Computed values

formula & system & theory & remark & molecular E_ads, negative for exothermic adsorption [eV] \\
\hline
methylated amorphous SiO2 as a model for SiOCH, with 2.8 Si–CH3 nm⁻² and 1.4 OH nm⁻² & Si(NCO)4 adsorbed on a full inhibitor layer of (dimethylamino)trimethylsilane (bound by SiMe3(NMe2) + H* → SiC3H9* + C2H7N; 0.7 per nm²), 1.45 nm² periodic slab model & HSE06-D3(BJ)//r2SCAN+rVV10 & not checked against measurements; one patch of a glass that a learned potential made; the slab may have a lower form & -0.85 \\
model of the native oxide film on cobalt, wurtzite CoO(0001) with bridging OH at a surface density of 5.7 nm⁻² & MoO2Cl2 adsorbed on a full inhibitor layer of butylphosphonic acid (bound by BuPO3H2 → PC4H10O3* + H*; 2.8 per nm²), 1.40 nm² periodic slab model & r2SCAN+rVV10 & not checked against measurements; includes a rearrangement of the surface & -1.14 \\
amorphous Si3N4 with 4.3 NH2 and 4.3 NH per nm² & bis(ethylcyclopentadienyl)ruthenium adsorbed on a full inhibitor layer of 1,2-ethanedithiol (bound by ethanedithiol + NH2* → C2H5S2* + NH3; 3.4 per nm²), 1.16 nm² cell & optB88-vdW//r2SCAN+rVV10 & not checked against measurements; crowded by its periodic images; one patch of a glass that a learned potential made; the reference layer relaxed to a lower form; the slab has a lower form & -0.96 \\
a-HfO2 with an OH site density of 6.7 sites/nm² & trichloro(cyclopentadienyl)hafnium adsorbed on a full inhibitor layer of acetylacetone (enol) (bound by Hacac + OH* → C5H7O2* + H2O; 3.3 per nm²), 1.19 nm² periodic slab model & optB88-vdW//r2SCAN+rVV10 & not checked against measurements; one patch of a glass that a learned potential made & -0.78 \\
bare Cu(100) surface & bis(ethylcyclopentadienyl)ruthenium adsorbed on a full inhibitor layer of butanethiol (bound by BuSH → C4H9S* + ½ H2; 5.9 per nm²), less one molecule per cell,, 1.01 nm² periodic slab model & rev-vdW-DF2//r2SCAN+rVV10 & not checked against measurements; crowded by its periodic images; the reference layer relaxed to a lower form & -0.64 \\
Cl-terminated Si(100)-(2×1), one Cl per surface dimer atom & (cyclopentadienyl)tris(dimethylamido)hafnium adsorbed, 1.18 nm² periodic slab model & r2SCAN+rVV10 & not checked against measurements; an electron probably moves on adsorption & -0.62 \\
amorphous WO3 with 4.1 OH per nm² (a model of tungsten's native oxide), carrying the product of O-H* + MoOCl4 → O-MoOCl3* + HCl & H2 adsorbed, 1.46 nm² cell & optB88-vdW//r2SCAN+rVV10 & not checked against measurements; one patch of a glass that a learned potential made; the precursor's own reaction is doubtful; the reference surface relaxed to a lower form & -0.14 \\
bare cubic TaN(100), distorted & tetrakis(dimethylamido)hafnium adsorbed on a full inhibitor layer of ethanol (bound by EtOH → C2H5O* + ½ H2; 7.8 per nm²), less one molecule per cell,, 1.54 nm² periodic slab model & optB88-vdW//r2SCAN+rVV10 & not checked against measurements; its electronic state is in doubt; the ideal slab's distortion is peculiar to this cell & -0.89 \\
bare Co(0001) surface & MoCl5 adsorbed on a full inhibitor layer of butanal (bound by butanal → C4H7O* + ½ H2; 6.1 per nm²), 1.47 nm² periodic slab model & optB88-vdW//r2SCAN+rVV10 & not checked against measurements; the adsorbed precursor is ionized, so this holds only at about one per cell & -1.07 \\
pristine (100) surface of TiN & Mo(CO)6 adsorbed on a full inhibitor layer of isopropanol (bound by iPrOH → C3H7O* + ½ H2; 5.0 per nm²), 1.78 nm² periodic slab model & r2SCAN+rVV10 & not checked against measurements; its electronic state is in doubt & -0.38 \\
H-terminated Ge(100)-(2×1), one H per surface dimer atom & B2H6 adsorbed, 1.28 nm² periodic slab model & ωB97M-V//r2SCAN+rVV10 & not checked against measurements & -0.27 \\
bare Ru(0001) surface & tris(acetylacetonato)ruthenium adsorbed on a full inhibitor layer of butanethiol (bound by BuSH → C4H9S* + ½ H2; 5.7 per nm²), less one molecule per cell,, 1.57 nm² periodic slab model & optB88-vdW//r2SCAN+rVV10 & not checked against measurements & -1.34 \\